DFT results

compound	system	method	remark	result
methylated silica glass (SiCOH) with equal numbers of methyl groups and Si atoms (simulation cell Si22C22O33H66)	reaction Si-O + HBr → Si-Br + H-O of one molecule with one Si-O bond, at one 1.65 Å bond picked for a low product, with the attacked Si bonded to 3 O and 1 C, and the leaving O to 2 Si at an angle of 128° to the bond	r²SCAN+rVV10	the glass is a bond-switching model; rough, as the saddle's unstable mode wasn't resolved	ZPE correction to the TS energy (relative to the gas-phase molecule and the empty glass) 0.12 eV
reaction [Zn(NO3)(H2O)5]⁺ ⇌ [Zn(NO3)(OH)(H2O)3] + H2O + H⁺ in aqueous solution	ligand, in any protonation state: nitrate	PBE0-D3(BJ)/SMD//B3LYP-D4 with 12 explicit outer waters	the same calculation in ωB97M-V/SMD missed its lab check; the method's mean absolute error on like measurements is 2.2 log units	acidity constant pK_a at 25 °C 5.4
the reaction Ni(CO)2* → Ni(CO)* + CO* on Ni-terminated δ-Ni2Si(100) (axes b < a < c)	-	harmonic transition-state theory on r²SCAN+rVV10//rev-vdW-DF2	the same calculation in rev-vdW-DF2 missed its lab check on barriers	log10 of the rate constant of the forward reaction in s⁻¹ at 200 °C 11.5; log10 of the rate constant of the forward reaction in s⁻¹ at 300 °C 11.8; log10 of the rate constant of the forward reaction in s⁻¹ at 400 °C 12.0; log₁₀(k_−1/s⁻¹), reverse step, per site with θ = 1 for each reacting adsorbate, T = 300 °C 8.4
Σ75 (3 -4 0)/(2 -11 10) asymmetric GB (52.2°) of CsCl-type IrAl with Al occupying Ir sites	lowest arrangement found, 1.49 antisite atoms per nm²	PBEsol with spin–orbit coupling + Landauer transport	the same calculation in r2SCAN missed its lab check on pure metals' clean boundaries; may not be converged	RA 8.67 fΩ m²; mean electron reflection probability for incidence from the (3 -4 0) grain 72.5 %; mean electron reflection probability for incidence from the (2 -11 10) grain 72.8 %; Landauer–Büttiker conductance per unit area 0.08377 ×10¹⁵ S/m²
AlMe3 adsorbed on GaN(0001), with NH2 on three in four of the top Ga atoms and NH3 on the rest	coverage 0.95 per nm², intact	rev-vdW-DF2//r²SCAN+rVV10	not checked against measurements; the slab has an unscreened polarization field; counts from the monomer, though the vapour can be largely dimers	E_ads (negative for stable adsorption) -0.91 eV
Si(110), with one H on each top Si atom	etch step (*Si)(*SiH)2Si(OH) + H2O(g) → (*Si)(*SiH)Si(OH)2 + *SiH2 (H2O breaking the Si-Si chain bond), 1.25 nm² cell	rev-vdW-DF2//r²SCAN+rVV10	r2SCAN+rVV10 missed its lab check on barriers	reaction barrier measured from the adsorbed initial state 2.05 eV; transition-state energy relative to the separated reactants 1.71 eV; back-reaction barrier 1.40 eV
chlorine substituting for oxygen in amorphous Ga2O3	at an O site originally bonded to Ga at 1.86 Å, Ga at 1.86 Å, Ga at 1.91 Å, Fermi level at the conduction band minimum, against ½Cl2 and ½O2	HSE06 (relaxed in HSE06)	a learned potential made the glass; not checked against measurements; one site in one model	E_f (q = +1) 3.81 eV
the reaction Ti(CH3)2(Cp)* → Ti(CH3)2* + (Cp)* on Si-terminated C54-TiSi2(111)	-	harmonic transition-state theory on rev-vdW-DF2	this method missed its lab check on barriers; the surface itself rearranges; the path may rise further; only an estimate, as no saddle converged	log₁₀(k_−1/s⁻¹), reverse step, per site with θ = 1 for each reacting adsorbate, T = 300 °C 6.3